Q: What does r²SCAN give for Ti3S4 in P63/m?
A: The G is 55 GPa and the Young's modulus E is 134 GPa.

Task: estimate the r²SCAN+rVV10 result for rhombohedral CdS in R-3.
Answer: G 11 GPa and Young's modulus E 31 GPa
Measurements on CdS (P63mc) find a Young's modulus of 45 GPa. Measurements on CdS (hexagonal, P63mc) find a shear modulus of 15 GPa (polycrystal, 293 K).

Task: estimate the r²SCAN result for orthorhombic MgK2SiO4 in Pca21.
Answer: G 33 GPa and Young's modulus E 85 GPa

Task: estimate the r²SCAN result for orthorhombic Cu4Ni8Y8La4Si20SeS3 in Fmm2.
Answer: G 63 GPa and Young's modulus E 158 GPa

Q: What does r²SCAN give for orthorhombic Ni4ZrHf3 in Pmm2?
A: The G is 38 GPa and the Young's modulus E is 106 GPa.

Q: What does r²SCAN+D4 give for tetragonal Ta3Se2 in I4/mmm?
A: The G is 42 GPa and the Young's modulus E is 105 GPa.

Task: estimate the r²SCAN result for orthorhombic AuPd2Ge in Pnma.
Answer: G 24.1 GPa and Young's modulus E 68.2 GPa

Q: What does r²SCAN give for rhombohedral Hf2PaKN4 in R3m?
A: The G is 82 GPa and the Young's modulus E is 207 GPa.

Q: What does r²SCAN give for rhombohedral Hg2Ti2HfC2 in R-3m?
A: The G is 61 GPa and the Young's modulus E is 159 GPa.

Task: estimate the r²SCAN result for MnIrSi in Pnma.
Answer: G 92 GPa and Young's modulus E 235 GPa

Task: estimate the r²SCAN result for monoclinic ZrHfO4 in P21.
Answer: G 97 GPa and Young's modulus E 251 GPa

Q: What does r²SCAN+rVV10 give for monoclinic Na4BC11(BH4)2 in C2?
A: The G is 61 GPa and the Young's modulus E is 148 GPa.